Crystal, Space group, Method, Result
Li2CrCl4, C2/m, r2SCAN+U, 1D u_rms(Li) at 0 K 0.115 Å; 1D u_rms(Cr) at 0 K 0.052 Å; 1D u_rms(Cl) at 0 K 0.061 Å
Rb2AgNbSe4, Fddd, r2SCAN+rVV10, 1D u_rms(Rb) at 0 K 0.059 Å; 1D u_rms(Ag) at 0 K 0.052 Å; 1D u_rms(Nb) at 0 K 0.039 Å; 1D u_rms(Se) at 0 K 0.051 Å
CrPO4, Imma, r2SCAN+U, 1D u_rms(Cr) at 0 K 0.036 Å; 1D u_rms(P) at 0 K 0.038 Å; 1D u_rms(O) at 0 K 0.053 Å
trigonal V6C5, -, DFT (r2SCAN), 1D u_rms(V) at 0 K 0.035 Å; 1D u_rms(C) at 0 K 0.049 Å
SbO2F, C2/c, DFT (r2SCAN), 1D u_rms(Sb) at 0 K 0.029 Å; 1D u_rms(O) at 0 K 0.057 Å; 1D u_rms(F) at 0 K 0.059 Å
K3GeO3(NH2), P-1, DFT (r2SCAN), 1D u_rms(K) at 0 K 0.062 Å; 1D u_rms(Ge) at 0 K 0.041 Å; 1D u_rms(O) at 0 K 0.068 Å; 1D u_rms(N) at 0 K 0.071 Å; 1D u_rms(H) at 0 K 0.134 Å
Co23B6, Fm-3m, DFT (r2SCAN), 1D u_rms(Co) at 0 K 0.040 Å; 1D u_rms(B) at 0 K 0.058 Å
A15 V3Pt, -, DFT (r2SCAN), 1D u_rms(V) at 0 K 0.040 Å; 1D u_rms(Pt) at 0 K 0.028 Å